1. tetragonal FePtPdNi [I$\bar{4}$m2, tetragonal]: EAM (force field) lowest optical phonon at the zone centre (negative if imaginary) 111.4 cm⁻¹
2. tetragonal Ru$_{4}$Ir$_{5}$ [I4/mmm, tetragonal]: HSE06 bulk modulus 384 GPa
3. tetragonal CsNaVF$_{2}$Br$_{4}$ [I$\bar{4}$m2, tetragonal]: PBEsol hole mass (harmonic mean over directions) 3.203 m_e, largest spin moment on one atom 0.948 μB
4. ScMnGe [Pnma]: SevenNet-l3i5 (machine-learned potential) (remark: not the ground state) bulk modulus 77 GPa